With r²SCAN, we obtain for Pu2H2TeSe (P-3m1) a volume of 19.2 Å³/atom.

Calculations on ordered MoTe0.5S1.5 (P3m1) with r2SCAN + spin-orbit coupling yield a r2SCAN gap with the coupling of 0.26 eV.

With r²SCAN, we obtain for PtSc4Se2S (P2/m) a field gradient Vzz (S) of -1.01 ×10²¹ V/m², a field gradient's asymmetry (S) of 0.55, a quadrupole coupling size (S) of 1.69 MHz and a highest NQR line (S) of 0.888 MHz.

With r²SCAN, we obtain for Mg2RhSi2 (C2/m) a resistivity times mean free path along worst axis of 31.4 ×10⁻¹⁶ Ω m².

With r2SCAN+U, we obtain for CuZnF4 (C2/c) an energy above hull of 34 meV/atom and a density of 5.01 g/cm³.

Calculations on MnB4 (Pnnm) with r²SCAN yield a states at the Fermi level of 0.055 per eV per atom.

With r²SCAN, we obtain for Ti2Nb3Ru (P6_3/mmc) a width of hyperbolic range of 0.00 eV and a mean interband ε2 from 800 to 2500 nm of 64.

With r²SCAN, we obtain for Y3CuZn2 (P4/mmm) a shear modulus of 35.6 GPa, a Young's modulus of 90.8 GPa, a Poisson ratio of 0.28, a density of 5.80 g/cm³, a hydrostatic bulk modulus of 67.8 GPa and a universal anisotropy index of 0.19.

Calculations on Y6CuSe3S2 (C2/m) with r²SCAN yield a shear modulus of 47.5 GPa, a Young's modulus of 118 GPa, a Poisson ratio of 0.24, a density of 5.39 g/cm³, a hydrostatic bulk modulus of 76.9 GPa and a universal anisotropy index of 0.75.

Calculations on NaCaCoF6 (C2) with r2SCAN+U yield an other spins edge below the valence band top of 0.06 eV and an other spins edge above the conduction band bottom of 0.15 eV.

Calculations on Fe2AsI8 (Cm) with r2SCAN+U+rVV10 yield a field gradient Vzz (As) of -2.12 ×10²¹ V/m², a field gradient's asymmetry (As) of 0.88, a quadrupole coupling size (As) of 16.0 MHz and a highest NQR line (As) of 8.94 MHz.

Calculations on Ni7Zn6Ge2 (Fd-3m) with r²SCAN yield a permittivity at 633 nm (ε1) of -6.0 and a permittivity at 633 nm (ε2) of 11.

With r2SCAN+rVV10, we obtain for Cs2CeGdS4 (P-3m1) a formation energy of -2.13 eV/atom.

Calculations on CrNb2Se4 (C2/m) with r²SCAN yield an interband ε2 (0.5 eV) of 22, an interband ε2 (0.75 eV) of 17, an interband ε2 (1 eV) of 11, an interband ε2 (1.25 eV) of 12, an interband ε2 (1.5 eV) of 13 and an interband ε2 (2 eV) of 12.

Calculations on BiF4 (I4_1/amd) with r²SCAN yield a sunlight absorbed by an opaque piece of 74 %, a daylight through a 10 nm film of 94 %, a width of hyperbolic range of 0.41 eV and a mean interband ε2 from 800 to 2500 nm of 4.4.

Calculations on HfRhGa4 (Cmcm) with r²SCAN yield a states at the Fermi level per eV per atom of its element (Hf 5d) of 0.60, a states at the Fermi level per eV per atom of its element (Rh 4d) of 0.28, a states at the Fermi level per eV per atom of its element (Ga 4s) of 0.033 and a states at the Fermi level per eV per atom of its element (Ga 4p) of 0.15.